Within r2SCAN, SrPdCuAl₅ (Imm2, #44) is found to have an interband ε2 (3 eV) of 16 and an interband ε2 (5 eV) of 4.9.